Calculated properties

* clean W(110) vs. a-Si3N4 bearing 4.3 NH2/nm² and 4.3 NH/nm², initial uptake of bis(cyclopentadienyl)dimethylhafnium after the inhibitor butanal (100 Pa; a full layer wherever it stays), precursor gas at 10 Pa: transition-state theory on rev-vdW-DF2//r²SCAN+rVV10 (no better than guessing on published processes) (remark: this method missed its lab check on sticking probabilities; first steps on ideal surfaces, not a film's selectivity; one patch of a glass that a learned potential made; the slab has a lower form; this approach missed its lab check on selectivity; uptake on W(110) is rough) decadic logarithm of the uptake rate ratio r(W(110))/r(Si3N4) at 150 °C 3.7, decadic logarithm of the uptake rate ratio r(W(110))/r(Si3N4) at 250 °C 3.2, decadic logarithm of the uptake rate ratio r(W(110))/r(Si3N4) at 350 °C 2.0